Calculated properties

Task: estimate the transition-state theory on rev-vdW-DF2//r²SCAN+rVV10 result for the reaction O-H* + SiMe3(NMe2) → O-SiMe3* + HNMe2 (SiMe3(NMe2) = (dimethylamino)trimethylsilane) on aminated m-HfO2(001) with 3.8 bridging NH2/nm² and 3.8 bridging OH/nm² (A = 1.06 nm², P = 10 Pa) (remark: this method missed its lab check on sticking probabilities; an approximate top, which may be no true saddle; the slab has a lower form; with estimated vibrations).
Answer: log10 of the net turnover frequency in s⁻¹ at 150 °C, neglecting competing reactions -20.2

Q: What does transition-state theory on rev-vdW-DF2//r²SCAN+rVV10 give for the reaction CoCp(CO)2 → Co(C5H5)(CO)* + CO* (CoCp(CO)2 = dicarbonyl(cyclopentadienyl)cobalt) at a full inhibitor layer of acetic acid (bound by AcOH → C2H3O2* + ½ H2; 6.7 per nm²), less one molecule per cell, on Cu(111) (clean surface) (A = 1.48 nm², P = 10 Pa) (remark: not checked against measurements; the inhibitors move aside, over an unknown barrier; with estimated vibrations)?
A: The lg(k/s⁻¹) for the reaction starting from the adsorbed state, 250 °C is -6.2.

Task: estimate the transition-state theory on rev-vdW-DF2//r²SCAN+rVV10 result for tetrakis(dimethylamido)hafnium adsorbed on a full inhibitor layer of p-toluidine (bound by toluidine → C7H8N* + ½ H2; 1.9 per nm²), less one molecule per cell, on Ru(0001) (clean surface) (A = 1.57 nm², P = 10 Pa) (remark: not checked against measurements; with estimated vibrations).
Answer: log10(equilibrium coverage) of the molecularly adsorbed species at 250 °C, as a fraction of sites and with reactions neglected -1.4

Q: What does transition-state theory on optB88-vdW//r²SCAN+rVV10 give for the reaction O-H* + SiH2Cl2 → O-SiH2Cl* + HCl on non-crystalline Al2O3 with 7.2 surface OH groups per square nanometer (A = 1.11 nm², P = 10 Pa) (remark: r2SCAN+rVV10 missed its lab check on sticking probabilities; a lower path may exist; an adduct forms first, over the path's highest saddle; one patch of a glass that a learned potential made; other bonds change too; the saddle covers only part of the step; the slab has a lower form)?
A: The log10 of the reactive sticking coefficient at 250 °C is -1.2.

Task: estimate the r²SCAN+rVV10 result for the reaction O-H* + Co(iPr-amd)2 → O-Co(iPr-amd)* + HiPr-amd (Co(iPr-amd)2 = bis(N,N'-diisopropylacetamidinato)cobalt) on methylated amorphous SiO2 as a model for SiOCH, with 2.8 Si–CH3 nm⁻² and 1.4 OH nm⁻² (1.45 nm² of surface per supercell) (remark: not checked against measurements; one patch of a glass that a learned potential made; the slab may have a lower form).
Answer: reaction energy to the adsorbed products, relative to the separated reactants -1.65 eV, reaction energy to the fully separated products, referenced to the separated reactants -0.41 eV and byproduct desorption energy, E_des 1.25 eV

Q: What does transition-state theory on r²SCAN+rVV10 give for the reaction Ru(EtCp)(NC4H4) → C11H12NRu* + H* (by C-H scission, on the surface's metal atoms; Ru(EtCp)(NC4H4) = (ethylcyclopentadienyl)(pyrrolyl)ruthenium) at a full inhibitor layer of acetylacetone (enol) (bound by Hacac → C5H7O2* + ½ H2; 3.4 per nm²) on bare TiN(100) surface (A = 1.78 nm², P = 10 Pa) (remark: not checked against measurements; from a constrained structure, not a true saddle; its electronic state is in doubt; with estimated vibrations)?
A: The Arrhenius activation energy of the reaction from the adsorbed state at 250 °C is 4.61 eV, the log10 of the frequency factor for reaction of the adsorbed molecule in s⁻¹ at 250 °C is 13.1 and the lg(k/s⁻¹) for the reaction starting from the adsorbed state, 250 °C is -31.3.

Q: What does rev-vdW-DF2//r²SCAN+rVV10 give for the reaction Hf(NMe2)4 → HfC6H18N3* + C2H5N* + H* (in which further bonds part too; Hf(NMe2)4 = tetrakis(dimethylamido)hafnium) on Ta(110) (clean surface) (1.23 nm² of surface per supercell) (remark: not checked against measurements)?
A: The reaction energy to the adsorbed products, relative to the separated reactants is -4.50 eV.

Q: What does transition-state theory on ωB97M-V//r²SCAN+rVV10 give for the reaction O-H* + MoO2Cl2 → O-MoO2Cl* + HCl at a full inhibitor layer of trimethoxy(propyl)silane (bound by Si(nPr)(OMe)3 + H* → SiC5H13O2* + CH4O; 2.0 per nm²), less one molecule per cell, on a-WO3 with 4.1 OH/nm² (W native oxide model) (A = 1.46 nm², P = 10 Pa) (remark: not checked against measurements; from a constrained structure, not a true saddle; one patch of a glass that a learned potential made; the separated products may be too high; with estimated vibrations)?
A: The log10 of the net turnover frequency in s⁻¹ at 250 °C, neglecting competing reactions is 0.5, the log10 of the net turnover frequency in s⁻¹ at 400 °C, neglecting competing reactions is 0.2 and the log10 of the net turnover frequency in s⁻¹ at 550 °C, neglecting competing reactions is 0.1.

Q: What does r²SCAN+rVV10 give for the reaction Ta(NMe2)5 → Ta(NMe2)4* + NMe2* (Ta(NMe2)5 = pentakis(dimethylamido)tantalum) on uncovered cubic TaN(100) in a distorted form (1.54 nm² of surface per supercell) (remark: this method missed its lab check on barriers; a higher saddle may lie on the way; a structure isn't fully relaxed; the adsorbed molecule has a nearly broken bond; the ideal slab's distortion is peculiar to this cell; the saddle covers only part of the step; the saddle may be that of another motion)?
A: The Ea from the adsorbed state is 0.15 eV.

Task: estimate the transition-state theory on rev-vdW-DF2//r²SCAN+rVV10 result for the reaction Cl* + PH2(tBu) → PH(tBu)* + HCl (PH2(tBu) = (tert-butyl)phosphine) on 2×1 reconstruction of the Si0.5Ge0.5 (100) surface terminated with one chlorine per dimerized atom (A = 1.22 nm², P = 10 Pa) (remark: this method missed its lab check on sticking probabilities; a lower, reacted state exists; one random arrangement of the alloy).
Answer: log10 of the net turnover frequency in s⁻¹ at 150 °C, neglecting competing reactions -6.1, log10 of the net turnover frequency in s⁻¹ at 250 °C, neglecting competing reactions -4.9, log10 of the net turnover frequency in s⁻¹ at 350 °C, neglecting competing reactions -4.1 and log10 of the net turnover frequency in s⁻¹ at 450 °C, neglecting competing reactions -3.5

Q: What does transition-state theory on r²SCAN+rVV10 give for HfCl4 adsorbed on a full inhibitor layer of (dimethylamino)trimethylsilane (bound by SiMe3(NMe2) → SiC3H9* + C2H6N*; 1.1 per nm²), less one molecule per cell, on O-precovered Mo(110) (θ = 0.5 ML, threefold hollows, 2×1 structure) (A = 1.82 nm², P = 10 Pa) (remark: not checked against measurements; with estimated vibrations)?
A: The log10(equilibrium coverage) of the molecularly adsorbed species at 250 °C, as a fraction of sites and with reactions neglected is 0.0.

Task: estimate the r²SCAN+rVV10 result for the reaction Co(C5H5)* + H2 → CoH* + CpH on amorphous Si3N4 with 4.3 NH2 and 4.3 NH per nm², carrying the product of N-H* + CoCp2 → N-Co(C5H5)* + CpH (1.16 nm² of surface per supercell) (remark: not checked against measurements; its edge-sharing tetrahedra may be unusually reactive; one patch of a glass that a learned potential made; the precursor's own reaction is doubtful; the reference surface relaxed to a lower form; the slab has a lower form).
Answer: apparent activation energy relative to the separated reactants 0.32 eV, reaction energy to the adsorbed products, relative to the separated reactants 0.27 eV, reaction energy to the fully separated products, referenced to the separated reactants 1.42 eV, ΔE_rxn (separated reactants → separated products, surface annealed) 1.27 eV and byproduct desorption energy, E_des 1.16 eV